First-principles data

β-Si3N4(10-10) with NH2 and NH coverages of 4.5 and 4.5 nm⁻², band of the antisymmetric C-H stretch of CH3 bonded to N (the 3rd highest in wavenumber of 3 such; one mode per cell) at the reacting site after the step N-H* + Hf(NMe2)4 → N-Hf(NMe2)3* + HNMe2, A_cell = 1.3 nm² by r2SCAN+rVV10 (remark: such values missed their lab check in r2SCAN+rVV10; the product may have lower forms) -> harmonic frequency ω 2885 cm-1, Morse-estimated fundamental ν_01 2756 cm-1, harmonic frequency of the deuterated isotopologue (D replacing H) 2133 cm-1
hydroxylated α-cristobalite SiO2(101) (single silanols, 4.9 OH/nm²), band of the bend of OH bonded to Si (one mode per cell) at the reacting site after the step O-HfCl3* + H2O → O-HfCl2(OH)* + HCl (earlier: HfCl4 binds at O-H and loses Cl as HCl), A_cell = 1.6 nm² by GGA-PBEsol (remark: such values missed their lab check in r2SCAN+rVV10; the product may have lower forms) -> harmonic frequency ω 869 cm-1
hydroxylated α-Al2O3(0001), with 15.3 bridging OH per nm², band of the antisymmetric Ru-C stretch of C bonded to O and Ru (mixed with the skeletal bend at Ru bonded to six C and O; rock of CH3 bonded to C; the lower in wavenumber of 2 such; one mode per cell) at the reacting site after the step Ru(dmbd)(CO)3 → Ru(dmbd)(CO)2* + CO (dmbd = 2,3-dimethylbutadiene), 1.4 nm² cell by GGA-PBEsol (remark: such values missed their lab check in r2SCAN+rVV10; the product may have lower forms) -> harmonic frequency ω 453 cm-1
Si, complex of a substitutional B dopant and Mn in an interstitial position, charge 0, Cs but nearly C3v symmetry, local vibrational mode: the 2nd highest of 3 by r²SCAN (remark: less sure, as it changed much in a smaller cell) -> harmonic frequency ω 534 cm-1, harmonic local-mode frequency with boron-10 substituted for the defect's boron-11 atom 552 cm-1, harmonic LVM frequency ω with one ³⁰Si instead of ²⁸Si at a distance of 2.13 Å from the defect B atom 532 cm-1
a-InGaZnO4 (6.9 OH/nm²), band of the symmetric Si-Cl stretch of Cl bonded to Si (mixed with the Si-Si stretch of Si bonded to three Cl and Si; the highest in wavenumber of 3 such; one mode per cell) at the reacting site before the step O-H* + O-Si(SiCl3)Cl2* → (O)2Si(SiCl3)Cl* + HCl (earlier: Si2Cl6 binds at O-H and loses Cl as HCl; SiCl3 = trichlorosilyl), A_cell = 1.2 nm² by r2SCAN+rVV10 (remark: such values missed their lab check in r2SCAN+rVV10; one small patch, and a learned potential made the glass) -> harmonic frequency ω 609 cm-1, harmonic frequency of the deuterated isotopologue (D replacing H) 613 cm-1
InP, complex of C substituting for P and a P monovacancy, charge 0, C1 symmetry, local vibrational mode: the 3rd highest of 3, mainly a stretch of In-C by HSE06 at r2SCAN's lattice -> harmonic mode frequency ω (64-site supercell, Brillouin zone sampled at one point) 483 cm-1
clean Ru(0001), band of the C-H stretch of CH3 bonded to N (the lower in wavenumber of 2 such; 2 modes per cell) at the reacting site before the step SiMe3* → SiMe2* + Me* (earlier: SiMe3(NMe2) dissociates at its bond to NMe2), A_cell = 1.0 nm² by GGA-PBEsol (remark: such values missed their lab check in r2SCAN+rVV10) -> intensity-weighted ⟨ν̃_harm⟩ 2668 cm-1
GaN, complex of P substituting for N and a N self-interstitial, charge +1, C1 symmetry, local vibrational mode: the 4th highest of 6 found about its light atoms, mostly of atoms other than the defect's P and N, in a phonon gap by r²SCAN (remark: its lab check passed, but had no case like this) -> harmonic frequency ω 516 cm-1, mode wavenumber in the harmonic approximation (one N 1.78 Å from the defect's P labelled as ¹⁵N rather than ¹⁴N) 507 cm-1